Computed values

Formula  Symmetry  Case  Method  Remark  Result
bare Cu(111)  -  Cl atom (bonded to 3 Cu of the surface; one of 3 alike) of reacted AsCl3 (split into As (on Cu) and 3 × Cl (on Cu)), coverage 1.14 per nm²  r2SCAN on r2SCAN+rVV10 geometries  other products may be lower  Bader effective charge of chlorine in the ground state -0.52 e; atoms-in-molecules (AIM) charge on Cl with the core vacancy present and its charge counted -0.01 e; adsorbate's uptake of Bader electrons in response to core ionisation (overstates the charge transfer) 0.59; initial-state ΔBE(Cl 2p3/2) range across like atoms (max − min) 0.14 eV
H3PO4-mediated hydrolytic scission of the Si–O bond in aqueous Si(OH)3-OSn(OH)3 (a molecular model of tin silicate)  -  3 further explicit waters, etchant at 1 mol/L, associative path  ωB97M-V/SMD//B3LYP-D4  this method missed its lab check; includes the metal's uptake of water; the metal may hold too few waters; forms with a further bridge, which can be much lower, were left out  ΔG of the reactant complex vs. separated reactants (25 °C) -41.1 kJ/mol; G(TS1) − G(separated reactants) for Si–O formation at 25 °C 18.2 kJ/mol; G_rel of the 1st intermediate (adduct, T = 25 °C, referenced to separated reactants) 12.6 kJ/mol; G(TS2) − G(separated reactants) for H transfer at 25 °C 17.5 kJ/mol; Gibbs energy ΔG of the 2nd intermediate (addition complex) relative to the infinitely separated reactants at 25 °C 16.2 kJ/mol; G(INT3, adduct) − G(separated reactants) at 25 °C 0.6 kJ/mol
reaction Co(CH2CHCH2)(CO)3(g) + 2 SiH4(g) → CoSi2(s) + 3/2 C2H2(g) + 3 CO(g) + 5 H2(g)  -  -  rev-vdW-DF2  this method missed its lab check, putting depositions too far uphill  electronic energy of reaction 4.17 eV; Gibbs reaction energy at 200 °C, all gases at 1 bar each -0.39 eV; Gibbs reaction energy at 300 °C, all gases at 1 bar each -1.21 eV; Gibbs reaction energy at 400 °C, all gases at 1 bar each -2.05 eV
Si monovacancy near the interface between Si4O5N2 and Si(001)  -  8.9 Å into the Si from interface 2, at a site bonded to 4 Si  HSE  one site in one model  total spin magnetization in charge state +2 0.00 Bohr magnetons; closest Si–Si distance across the vacancy at charge +2 4.01 Å
surface reaction CH3C(O)2CHC(CH3)O(ads) → acac(ads) + O(ads) on Mo(111)  -  acac: acetylacetonate  optB88-vdW//rev-vdW-DF2  the same calculation in rev-vdW-DF2 missed its lab check  activation energy (E_a) relative to the adsorbed reactant state 0.41 eV
amorphous gallium zinc oxide with an atomic Ga:Zn ratio of 1:1  -  Zn atom (neighbours O at 1.87, 1.92 and 1.97 Å; nearest metal Ga at 2.90 Å; 2.08 Å from the defect) at an O vacancy (charge +1; the missing O was bonded to 1 Ga and 2 Zn; nearest metals Ga at 1.8 Å, Zn at 2.1 Å, Zn at 2.2 Å, Ga at 2.9 Å and Ga at 3.3 Å)  LAK on r2SCAN geometries  a learned potential made the glass; this form is never the stable one in HSE06  local s spin magnetization inside the PAW sphere 0.039 electrons; p-projected spin density integrated over the atomic PAW sphere 0.044 electrons; atomic d spin population ρ_d within the PAW radius 0.008 electrons
the aqueous cleavage of the Ge-Te bond of GeH2(OH)-TeGeH3 (a cluster model of GeTe) by HF  -  3 further explicit waters, etchant at 1 mol/L, associative path  PBE0-D3(BJ)/SMD//B3LYP-D4  this method missed its lab check; the change with temperature is unreliable  log10(k_Eyring/s⁻¹) per bond at 80 °C with 1 mol/L etchant 1.5
amorphous HfO2 film surface with an areal OH density of 6.7/nm²  -  tetrakis(dimethylamido)hafnium adsorbed on a full inhibitor layer of methanethiol (bound by MeSH + OH* → CH3S* + H2O; 3.3 per nm²), 1.19 nm² cell  transition-state theory on optB88-vdW//r2SCAN+rVV10  not checked against measurements; one patch of a glass that a learned potential made; with estimated vibrations  lg(k_des/s⁻¹), molecular desorption, T = 150 °C 11.7
W(001)/orthorhombic Hf0.5Zr0.5O2/W(001) stack with 6.0 extra O atoms per nm²  -  O atom (bonded to 2 Hf at 2.03 to 2.12 Å and 1 Zr at 2.21 Å; 4.6 Å into the orthorhombic Hf0.5Zr0.5O2 from the electrode's outer plane that the polarization points towards) in a stack  LAK ΔSCF on r2SCAN geometries  atoms' shifts narrowly missed their lab check; one small model of the interface; the stack has a lower, rebuilt form; the oxide's binding energies are probably too high  O 1s binding energy relative to the Fermi level, calibrated to one measured line 530.40 eV
GaN  P63mc, no. 186  H interstitial at an extrinsic (0001) SF, charge +1  PBEsol on r2SCAN geometries  not checked against measurements  ΔE_seg (most stable site in or adjacent to the polar fault vs. the side where the guest is lower in energy, < 0 if bound) 0.018 eV
sublimation 1/2 Cu2(C10H19N2)2(s) → CuC10H19N2(g) (C10H19N2 has SMILES CC(C)(C)N=C1CCC(C)(C)[N-]1)  -  molecular crystal, space group P21/c, 2 formula units per primitive cell  r2SCAN+rVV10//rev-vdW-DF2  the same calculation in rev-vdW-DF2 missed its lab check on differences between like compounds  electronic sublimation energy (no vibrational corrections) 334.7 kJ/mol; latent heat of sublimation at 298 K 327.9 kJ/mol
Ge-doped antipolar orthorhombic Pbca Hf0.5Zr0.5O2 with 6.25% of the cation sites occupied by Ge  -  stress-free, one quasi-random Hf15Zr15Ge2O64 cell  r²SCAN  not checked against measurements  E − E_Pca2_1 16.6 meV per formula unit